## gaseous ZrMe⁻, triplet, anion of: methylzirconium
ωB97X-D3(BJ) results
Zr partial atomic charge (Hirshfeld): -0.58 e
Hirshfeld charge of the methyl ligand: -0.42 e
Hirshfeld spin population on the Zr atom: 1.95
integrated Hirshfeld spin density on the methyl group: 0.05

## Si_Al at the 180° domain wall parallel to (10-10) in hexagonal wurtzite AlN, +2% in-plane (0001) biaxial strain, zigzag inversion domain wall IDB*, charge +1, wall coverage of one defect per 93 Å²
LDA on r2SCAN+rVV10 geometries results
remark: not checked against measurements; uncorrected for its images' field, which can attract the wall
defect–domain-wall binding energy (positive = attractive): 0.076 eV
absolute energy difference between the two domains: 0.000 eV

## TaN(001)/a-Al2O3/TaN(001) (+4.8 O/nm²), O atom (bonded to 3 Al at 1.74 to 1.84 Å; 4.3 Å into the amorphous Al2O3 from the electrode's outer plane) in a stack
r2SCAN results
remark: one small model of the interface; the stack has a lower, rebuilt form
O Bader charge (ground state): -1.72 e
electron gain on the core-hole atom in bands within about 1 eV of the Fermi level: 0.00

## MoCp2 adsorbed on Mo(321)
r2SCAN+rVV10//rev-vdW-DF2 results
remark: the same calculation in rev-vdW-DF2 missed its lab check
reaction energy of formation from solid molybdenum, gaseous CH4 and gaseous H2: 8.27 eV

## low-cristobalite SiO2 (101) facet terminated by single silanols at 4.9/nm², surface O atom (bonded to Si, and to Si of the adsorbate; 0.3 Å below the adsorbate-free surface's top heavy atom) beside the adsorbed product of the step O-SiMe3* + SiH2Cl2 → O-SiH2Cl* + SiMe3Cl (earlier: SiMe3(NMe2) binds at O-H and loses NMe2 as HNMe2), areal coverage of 0.61 per square nanometer
r2SCAN on r2SCAN+rVV10 geometries results
remark: the product may have lower forms
O Bader charge (ground state): -1.63 e
QTAIM charge of O in the presence of the core hole, including the hole's charge: -0.91 e

## bare TiN(100), reaction W(CO)6 → W(CO)5* + CO* at a full inhibitor layer of butanethiol (bound by BuSH → C4H9S* + ½ H2; 5.6 per nm²), 1.78 nm² cell, gas at 10 Pa
transition-state theory on rev-vdW-DF2//r2SCAN+rVV10 results
remark: not checked against measurements; from a constrained structure, not a true saddle; its electronic state is in doubt; the inhibitors move aside, over an unknown barrier; the reference layer relaxed to a lower form; with estimated vibrations
log k (base 10, k in s⁻¹) for the surface reaction from the adsorbed state at 250 °C: -45.1

## Ir1 Si1 (Pnma), Si lattice sites left vacant at random, 6% of Si sites, equivalent to 3.0 per 100 total lattice sites, no thermal vibrations, isotropic average
r2SCAN + Kubo-Greenwood on PBEsol geometries results
remark: not checked against measurements; over 15% unsure, as the sampled cells differ; part may come from the host's own distortion; a cell changed shape, which a film might not allow
ρ0: 200 uOhm cm
ρ_res/c (c = defect concentration): 67 μΩ cm per % of sites

## silver interstitial in amorphous SiO2, charge state 0, averaged over the lowest-energy site in each cell
r2SCAN results
remark: not checked against measurements; a learned potential made the glass
dissolution energy relative to bulk Ag: 2.63 eV
solution energy relative to an isolated Ag atom: -0.24 eV

## O incorporated interstitially just under the mixed Al–Ni termination of NiAl(110), O coverage of 1.4 atoms/nm², most favorable site 2.15 to 4.3 Å beneath the surface
rev-vdW-DF2 results
O local vibrational mode (LVM) frequency, lowest of three, host frozen: 247 cm^-1
middle of the three vibrational frequencies of O (host atoms fixed): 419 cm^-1
highest of the three O normal-mode frequencies in a rigid host: 517 cm^-1

## a 2-atom Cu cluster on monolayer 1T-HfS2, lowest form found, unreacted with the surface
HSE06+D3(BJ)//r2SCAN+rVV10 results
remark: the same calculation in r2SCAN+rVV10 missed its lab check; the program warned about an electronic state
−E_form per atom of the adsorbed cluster, relative to isolated adatoms (positive = stable): -0.29 eV
E_(N−1) + E1 − EN (adsorbed clusters and isolated adatom): -0.58 eV
cluster binding energy per atom with respect to atoms in vacuum (> 0 if bound): 2.14 eV

## interstitial molecular N2 in amorphous In-Ga-Zn-O with In:Ga:Zn of 2:1:2, relative to N2 in the gas phase, Fermi level at the CBM, averaged over positions next to voids
r2SCAN results
remark: a learned potential made the glass; not checked against measurements; without dispersion
ΔEf (charge 0): 0.89 eV

## initially bare AlN(10-10), after adsorbing 6.5 HCl per nm², removal of one surface atom as NH3(g), 0.93 nm² cell
r2SCAN+rVV10 results
remark: not checked against measurements; an upper bound
energy cost of removal at the easiest site found, with any ligands abstracted from the surface: 4.78 eV